Computed values

| formula | symmetry | case | functional | remark | result |
|---|---|---|---|---|---|
| non-crystalline InGaZnO₄ formed by cooling at 270 kelvin per picosecond | - | O atom (bonded to 1 Ga and 2 Zn; to 1 In, 1 Ga and 2 Zn without the defect; 2.08 Å from the defect) at interstitial H (charge -1; as a hydroxyl; nearest metals Zn at 2.5 Å, Ga at 2.8 Å, In at 2.9 Å, Zn at 3.0 Å and Ga at 3.1 Å) | HSE06 on r2SCAN geometries | such values missed their lab check; a learned potential made the glass; metals trap two of the electrons, and in HSE06 such forms are almost never as stable as charge +1; includes a lasting rearrangement of the glass | ¹⁷O quadrupolar coupling constant C_Q -4.19 MHz |
| gas-phase oxidative addition of CH₃CH₂I to Ru(C₆H₆) to form Ru(C₂H₅)(C₆H₆)I | - | - | ωB97X-V | - | q(Ru) (Hirshfeld, reactant 1) 0.20 e |
| ZrPtGe | Pnma | r2SCAN structure, axes b < a < c | DFT-r2SCAN | its Fermi surface is small, so slight doping could change this greatly | ρ₀λ product along a (constant mean free path approximation) 226 ×10⁻¹⁶ Ω m²; (ρ₀λ)_b, constant mean free path 130 ×10⁻¹⁶ Ω m²; resistivity–mean free path product for transport along c, constant-λ approximation 201 ×10⁻¹⁶ Ω m²; resistivity-mean free path product ρλ in the constant-λ approximation (from the orientationally averaged conductivity) 175 ×10⁻¹⁶ Ω m² |
| pristine (100) surface of TiN | - | reaction Ru(EtCp)2 → C14H17Ru* + H* (by C-H scission, on the surface's metal atoms; Ru(EtCp)2 = bis(ethylcyclopentadienyl)ruthenium) at a full inhibitor layer of bis(dimethylamino)dimethylsilane (bound by SiMe2(NMe2)2 → SiC4H12N* + C2H6N*; 1.1 per nm²), 1.78 nm² periodic slab, gas held at 10 Pa | transition-state theory on rev-vdW-DF2//r2SCAN+rVV10 | not checked against measurements; from a constrained structure, not a true saddle; other bonds change too; with estimated vibrations | log10(k_rev/s⁻¹) at 250 °C 10.6 |
| post-reactive complex for AlH(CH₃)₂ + SiH₂Cl₂ → AlH₂(CH₃) + SiHCl₂CH₃ (ligand exchange, gas phase) | - | S = 0 | ωB97X-D3(BJ) | - | Si-C bond distance (bond that forms during the reaction) 1.84 Å; Mayer bond order (MBO) of the Si–C bond created during the reaction 1.17 |
| reaction PF₂Br(g) + e⁻ → PF₂⁺(g) + Br(g) + 2e⁻ | - | - | B2GP-PLYP-D3(BJ)//ωB97X-D3(BJ) | not checked against measurements | minimum energy thermochemically required for the reaction at 0 K 11.76 eV |
| AlMe3 adsorbed on Si0.5Ge0.5(100), with OH on each dimer's Si and H on its Ge, on alternate sides of the row | - | undissociated, 0.82 molecules/nm² | HSE06-D3//r2SCAN+rVV10 | not checked against measurements; one random arrangement of the alloy; at best metastable, as a reacted form is lower in r2SCAN+rVV10 | E_ads (vs. ½ Al2Me6) -0.92 eV |
| the gas-phase dissociative ionization e⁻ + Ru(CO)3(NMe3) → Ru(CO)3 + NMe3⁺ + 2 e⁻ | - | - | ωB97M-V//ωB97X-D3(BJ) | not checked against measurements | minimum energy thermochemically required for the reaction at 0 K 9.25 eV |